First-principles data

According to rev-vdW-DF2, BiSbSSeTe [Pm] has an energy of mixing from Sb2SSeTe and Bi2SSeTe in the P21/m structure of 1.405 meV/atom.